ScPtAl (P6_3/mmc, no. 194); r2SCAN meta-GGA; density: 8.64 g/cm³; energy above competing phases: 71 meV/atom; cohesive energy: 5.59 eV/atom; states at Fermi level: 0.39 per eV per atom
LaMnPt (Pnma); DFT (PBEsol); largest atomic moment: 3.62 μB; magnetisation: 0.00 T; size of the spin polarisation at Fermi level: 0.0 %; lead of parallel spins over the best other order: -21 meV per magnetic atom
CaB2S4 (I-4, no. 82); r2SCAN meta-GGA; formation energy: -0.99 eV per atom
Li3Ni3FeO8 (C2/m, no. 12); r²SCAN+U; calculated least direct gap: 0.69 eV
RbMnI3 (Cc, no. 9); r2SCAN meta-GGA; formation energy: -1.18 eV per atom
thallous fluoride (P6_3/m, no. 176); DD-RSH-CAM with spin-orbit coupling; calculated band gap: 4.65 eV
LiInSi2O6 (C2/c); r2SCAN meta-GGA; net magnetic moment: 0.00 μB per atom
K2Ag4Se3 (C2/m, no. 12); r2SCAN meta-GGA; formation energy: -0.63 eV per atom
CaMn3B8O16 (P1, no. 1), double counting: following, kelvin: 600; PBEsol+DMFT at 600 K; magnetic ions' share of the states at the poorer edge of the gap by DMFT, taken as 0 if there is no gap or a wide band sets it: 58 %; mean lasting moment of the Mn atoms by DMFT: 4.9 μB
Bi4Te3Se3 (Pmn2_1, no. 31); HSE06 hybrid DFT; calculated band gap: 1.02 eV
Bi2MoO6 (Cmce); HSE06 hybrid DFT; calculated least direct gap: 1.19 eV
Ta3Si5P (C2, no. 5); r2SCAN meta-GGA; formation energy: -0.45 eV per atom